Calculated properties

HfTiCo2W2 (Imm2) was studied in DFT-PBEsol, where its cell volume per atom equals 15 Å3/atom. Within B3LYP, KSbTe2 (P4mm) is found to have a theoretical band-gap energy of 1.0 eV. Ag2Ru5 (I4/mmm) was studied in DFT-PBEsol, where its density equals 11.97 g/cm³, its average distance from each atom to its closest neighbor equals 2.637 Å, its unit cell dimension a equals 2.694 Å, its c lattice constant equals 27.57 Å and its mean first-shell distance at the Ru site equals 2.749 Å. CaMg2Bi2 (P-3m1) was studied in hybrid DFT (HSE06), where its theoretical band-gap energy equals 1.1 eV. Within optPBE-vdW, Cs2Be2BrCl5 (Cm) is found to have a CBM effective mass of 0.40 m_e. Within rVV10, Sn2SSeTe2 (R3m) is found to have a DOS within ~0.2 eV of EF of 0.695 states/eV per atom. LiIr2Ge2 (I4/mmm) was studied in MACE-MPA-0 (machine-learned potential), where its enthalpy of formation equals -0.4 eV/atom. Within DFT-PBEsol, Zr3PtNi2Zn3 (P-62m) is found to have a wavenumber of the lowest-lying optical phonon at the Brillouin zone centre (negative if imaginary) of 101.6 cm-1, a basal-plane ρe-ph at 300 K of 62.94 micro-ohm cm, a phonon-limited electrical resistivity ρc at 300 K of 40.01 micro-ohm cm, an electron-phonon interaction constant lambda of 0.515 and a 300 K electron mean free path of 3.056 nm. Zn2Sc3InO8 (R-3m) was studied in r²SCAN+D3(BJ)-ATM, where its low-frequency dielectric constant equals 14. Zr3MoSi2 (Cmmm) was studied in PET-OMAD-S (machine-learned potential), where its compression modulus equals 138 GPa. Within DFT-PBEsol, Nb2AlSiGe (Imm2) is found to have a Debye temperature from elastic constants of 474.2 K. Within SCAN+rVV10, ReWS2Se2 (Cm) (remark: doubtful: it includes the strain energy of another functional's geometry) is found to have an enthalpy of formation of -0.5 eV/atom. Within DFT (r2SCAN), Sc2BiO2 (I4/mmm) is found to have a cell volume per atom of 17 Å3/atom. MgYScNi2 (I-4m2) was studied in SevenNet-0 (machine-learned potential), where its cell volume per atom equals 19 Å3/atom. Pb3SrNb2O9 (P-3m1) was studied in DFT (r2SCAN) (remark: doubtful), where its harmonic mean of the directional hole effective masses equals 2.686 m_e. RhTaO4 (I41md) was studied in DFT (LDA), where its cell volume per atom equals 11 Å3/atom.